bixbyite In2O3 (space group Ia-3), Ru on In's site, charge +2, spin 3/2, on the In site with 6 O at a mean 2.18 Å, about S6 symmetry, nucleus: In with 6 O at 2.17 to 2.23 Å, 5.08 Å from the atom with the most spin, mean of 6 alike by DD-PBE0 on HSE06 geometries → CQ(¹¹⁵In) 157 MHz, spin density integrated over the atom's Voronoi cell 0.000 electrons
IGZO (space group P2/m), Si_Ga–Zn_Ga complex, Ga and Zn ordered in rows, charge +1, spin 1/2, about C1 symmetry, nucleus: In with 6 O at 2.16 to 2.23 Å, 4.63 Å from the atom with the most spin by r²SCAN on HSE06 geometries → CQ(¹¹⁵In) 176 MHz, spin density integrated over the atom's Voronoi cell -0.001 electrons